At the r2SCAN+rVV10 level, the short-circuited Mo(110)/Pca2_1-Hf₀.₅Zr₀.₅O₂(001)/Mo(110) heterostructure (8 cation planes thick, ordered alloy, bcc Mo strained to fit the film, abrupt single-domain model, polarization counted from cubic fluorite, with 1/2 H added for each outermost cation at its top interface, polarized toward the top interface, planes counted from the interface that the polarization points away from) (remark: not checked against measurements) shows a density of states at the Fermi level in cation plane 1 of 0.085 per eV per cation, a density of states at the Fermi level in cation plane 2 of 0.0047 per eV per cation, a density of states at the Fermi level in cation plane 3 of 0.00023 per eV per cation, a density of states at the Fermi level in cation plane 4 of 1.9e-05 per eV per cation, a density of states at the Fermi level in cation plane 5 of 3.9e-05 per eV per cation and a density of states at the Fermi level in cation plane 6 of 0.00054 per eV per cation.